Simulation summary

When an isolated neutral Ge–Y atom pair (lowest state found, repulsive part of V(R), classical collision of moving Ge with stationary Y, lab-frame projectile energy) is calculated with scalar-relativistic r2SCAN (remark: not checked against measurements), the S_n(E = 182 eV) is 397 eV Å², the S_n(E = 545 eV) is 723 eV Å², the S_n(E = 1817 eV) is 1300 eV Å² and the S_n(E = 5451 eV) is 2070 eV Å². We ran scalar-relativistic r2SCAN on an isolated neutral Ir–Pb atom pair (lowest state found, repulsive part of V(R), classical collision of moving Pb with stationary Ir, lab-frame projectile energy) (remark: not checked against measurements) and found that its S_n(E = 208 eV) is 625 eV Å², its S_n(E = 623 eV) is 1250 eV Å², its S_n(E = 2078 eV) is 2470 eV Å² and its S_n(E = 6234 eV) is 4290 eV Å². We ran scalar-relativistic r2SCAN on an isolated neutral Cs–Bi atom pair (lowest state found, repulsive part of V(R), classical collision of moving Bi with stationary Cs, lab-frame projectile energy) (remark: not checked against measurements) and found that its S_n(E = 257 eV) is 820 eV Å², its S_n(E = 772 eV) is 1550 eV Å², its S_n(E = 2572 eV) is 2960 eV Å² and its S_n(E = 7717 eV) is 4900 eV Å². When an isolated neutral S–Tl atom pair (lowest state found, repulsive part of V(R), classical collision of moving Tl with stationary S, lab-frame projectile energy) is calculated with scalar-relativistic r2SCAN (remark: not checked against measurements), the S_n(E = 737 eV) is 750 eV Å², the S_n(E = 2212 eV) is 1400 eV Å², the S_n(E = 7375 eV) is 2530 eV Å² and the S_n(E = 22125 eV) is 3860 eV Å². We ran scalar-relativistic r2SCAN on an isolated pair of neutral Sb and Lu atoms (lowest electronic state found, classical scattering by the repulsive part of the potential, Sb striking Lu at rest, by laboratory energy) (remark: not checked against measurements) and found that its S_n(E = 170 eV) is 458 eV Å², its S_n(E = 509 eV) is 878 eV Å², its S_n(E = 1696 eV) is 1670 eV Å² and its S_n(E = 5088 eV) is 2820 eV Å². We ran scalar-relativistic r2SCAN on an isolated neutral He–La atom pair (lowest state found, repulsive part of V(R), classical collision of moving La with stationary He, lab-frame projectile energy) (remark: not checked against measurements) and found that its S_n(E = 3570 eV) is 380 eV Å², its S_n(E = 10711 eV) is 576 eV Å², its S_n(E = 35704 eV) is 763 eV Å² and its S_n(E = 107111 eV) is 864 eV Å². We ran scalar-relativistic r2SCAN on an isolated neutral Li–Ar atom pair (lowest state found, repulsive part of V(R), classical collision of moving Li with stationary Ar, lab-frame projectile energy) (remark: not checked against measurements) and found that its S_n(E = 117 eV) is 49.9 eV Å², its S_n(E = 352 eV) is 65.5 eV Å², its S_n(E = 1174 eV) is 81.0 eV Å² and its S_n(E = 3521 eV) is 77.3 eV Å². We ran scalar-relativistic r2SCAN on an isolated pair of neutral Na and Te atoms (lowest electronic state found, classical scattering by the repulsive part of the potential, Na striking Te at rest, by laboratory energy) (remark: not checked against measurements; the basis may hold a barely bound electron too tightly) and found that its S_n(E = 3541 eV) is 471 eV Å². We ran scalar-relativistic r2SCAN on an isolated neutral Sb–Cs atom pair (lowest state found, repulsive part of V(R), classical collision of moving Cs with stationary Sb, lab-frame projectile energy) (remark: not checked against measurements) and found that its S_n(E = 209 eV) is 656 eV Å², its S_n(E = 627 eV) is 1220 eV Å², its S_n(E = 2092 eV) is 2260 eV Å² and its S_n(E = 6275 eV) is 3580 eV Å². We ran scalar-relativistic r2SCAN on an isolated neutral O–K atom pair (lowest state found, repulsive part of V(R), classical collision of moving K with stationary O, lab-frame projectile energy) (remark: not checked against measurements) and found that its S_n(E = 344 eV) is 293 eV Å², its S_n(E = 1033 eV) is 520 eV Å², its S_n(E = 3444 eV) is 775 eV Å² and its S_n(E = 10331 eV) is 921 eV Å². When an isolated neutral Br–Tc atom pair (lowest state found, repulsive part of V(R), classical collision of moving Tc with stationary Br, lab-frame projectile energy) is calculated with scalar-relativistic r2SCAN (remark: not checked against measurements), the S_n(E = 223 eV) is 510 eV Å², the S_n(E = 668 eV) is 976 eV Å², the S_n(E = 2225 eV) is 1750 eV Å² and the S_n(E = 6676 eV) is 2760 eV Å². When an isolated neutral Si–Ni atom pair (lowest state found, repulsive part of V(R), classical collision of moving Ni with stationary Si, lab-frame projectile energy) is calculated with scalar-relativistic r2SCAN (remark: not checked against measurements), the S_n(E = 309 eV) is 378 eV Å², the S_n(E = 927 eV) is 701 eV Å², the S_n(E = 3090 eV) is 1170 eV Å² and the S_n(E = 9270 eV) is 1620 eV Å². When the isolated neutral F–F diatomic system (lowest electronic state found, classical scattering by the repulsive part of the potential, F striking F at rest, by laboratory energy) is calculated with scalar-relativistic r2SCAN (remark: not checked against measurements), the S_n(E = 200 eV) is 142 eV Å², the S_n(E = 600 eV) is 241 eV Å², the S_n(E = 2000 eV) is 354 eV Å² and the S_n(E = 6000 eV) is 385 eV Å². When an isolated neutral Y–Os atom pair (lowest state found, repulsive part of V(R), classical collision of moving Y with stationary Os, lab-frame projectile energy) is calculated with scalar-relativistic r2SCAN (remark: not checked against measurements), the S_n(E = 147 eV) is 304 eV Å², the S_n(E = 440 eV) is 618 eV Å², the S_n(E = 1467 eV) is 1210 eV Å² and the S_n(E = 4402 eV) is 2020 eV Å². When an isolated neutral Ir–Au atom pair (lowest state found, repulsive part of V(R), classical collision of moving Ir with stationary Au, lab-frame projectile energy) is calculated with scalar-relativistic r2SCAN (remark: not checked against measurements), the S_n(E = 198 eV) is 555 eV Å², the S_n(E = 593 eV) is 1120 eV Å², the S_n(E = 1976 eV) is 2250 eV Å² and the S_n(E = 5928 eV) is 3970 eV Å². When an isolated neutral B–Ti atom pair (lowest state found, repulsive part of V(R), classical collision of moving Ti with stationary B, lab-frame projectile energy) is calculated with scalar-relativistic r2SCAN (remark: not checked against measurements), the S_n(E = 543 eV) is 300 eV Å², the S_n(E = 1628 eV) is 498 eV Å², the S_n(E = 5428 eV) is 683 eV Å² and the S_n(E = 16284 eV) is 797 eV Å². We ran scalar-relativistic r2SCAN on an isolated neutral Ar–Cs atom pair (lowest state found, repulsive part of V(R), classical collision of moving Ar with stationary Cs, lab-frame projectile energy) (remark: not checked against measurements) and found that its S_n(E = 130 eV) is 244 eV Å², its S_n(E = 390 eV) is 417 eV Å², its S_n(E = 1301 eV) is 670 eV Å² and its S_n(E = 3902 eV) is 972 eV Å². We ran scalar-relativistic r2SCAN on an isolated neutral Sr–Tc atom pair (lowest state found, repulsive part of V(R), classical collision of moving Sr with stationary Tc, lab-frame projectile energy) (remark: not checked against measurements) and found that its S_n(E = 189 eV) is 441 eV Å², its S_n(E = 568 eV) is 859 eV Å², its S_n(E = 1895 eV) is 1590 eV Å² and its S_n(E = 5685 eV) is 2480 eV Å². We ran scalar-relativistic r2SCAN on an isolated neutral Rb–Ir atom pair (lowest state found, repulsive part of V(R), classical collision of moving Rb with stationary Ir, lab-frame projectile energy) (remark: not checked against measurements) and found that its S_n(E = 144 eV) is 303 eV Å², its S_n(E = 433 eV) is 602 eV Å², its S_n(E = 1445 eV) is 1160 eV Å² and its S_n(E = 4334 eV) is 1920 eV Å². When an isolated pair of neutral Sb and Ba atoms (lowest electronic state found, classical scattering by the repulsive part of the potential, Sb striking Ba at rest, by laboratory energy) is calculated with scalar-relativistic r2SCAN (remark: not checked against measurements), the S_n(E = 189 eV) is 595 eV Å², the S_n(E = 566 eV) is 1100 eV Å², the S_n(E = 1887 eV) is 2020 eV Å² and the S_n(E = 5660 eV) is 3220 eV Å². When an isolated neutral Ag–Lu atom pair (lowest state found, repulsive part of V(R), classical collision of moving Ag with stationary Lu, lab-frame projectile energy) is calculated with scalar-relativistic r2SCAN (remark: not checked against measurements), the S_n(E = 162 eV) is 380 eV Å², the S_n(E = 485 eV) is 748 eV Å², the S_n(E = 1617 eV) is 1470 eV Å² and the S_n(E = 4850 eV) is 2510 eV Å². We ran scalar-relativistic r2SCAN on an isolated pair of neutral Cu and Xe atoms (lowest electronic state found, classical scattering by the repulsive part of the potential, Xe striking Cu at rest, by laboratory energy) (remark: not checked against measurements) and found that its S_n(E = 307 eV) is 595 eV Å², its S_n(E = 920 eV) is 1140 eV Å², its S_n(E = 3066 eV) is 2150 eV Å² and its S_n(E = 9198 eV) is 3390 eV Å². When an isolated neutral B–Y atom pair (lowest state found, repulsive part of V(R), classical collision of moving Y with stationary B, lab-frame projectile energy) is calculated with scalar-relativistic r2SCAN (remark: not checked against measurements), the S_n(E = 922 eV) is 431 eV Å², the S_n(E = 2767 eV) is 719 eV Å², the S_n(E = 9224 eV) is 1060 eV Å² and the S_n(E = 27673 eV) is 1320 eV Å². When an isolated pair of neutral Sb and Bi atoms (lowest electronic state found, classical scattering by the repulsive part of the potential, Sb striking Bi at rest, by laboratory energy) is calculated with scalar-relativistic r2SCAN (remark: not checked against measurements), the S_n(E = 158 eV) is 450 eV Å², the S_n(E = 475 eV) is 890 eV Å², the S_n(E = 1583 eV) is 1730 eV Å² and the S_n(E = 4748 eV) is 2890 eV Å².